Computed values

## orthorhombic Mo6Ag [#69]
r2SCAN results
a: 3.158 angstrom
b-axis length: 4.413 angstrom
unit-cell parameter c: 31.83 angstrom
theoretical density: 10.23 g/cm3
mean NN distance: 2.706 angstrom
smallest interatomic separation: 2.700 angstrom

## cubic Cr23C6 [#225], Li at the Cr position (Li_Cr) (12-fold site), 1 out of 23
r2SCAN results
a: 10.48 angstrom
mean distance between the dopant and its 12 nearest neighbours: 2.563 angstrom
relative change in volume per atom: -0.159 %

## monoclinic Ge3Sb2SeTe5 [#8]
r²SCAN+rVV10 results
a: 7.193 angstrom
b-axis length: 4.153 angstrom
unit-cell parameter c: 21.28 angstrom

## monoclinic ZrSnS2Se2 [#9]
r2SCAN results
a: 10.59 angstrom
b-axis length: 10.93 angstrom
unit-cell parameter c: 7.488 angstrom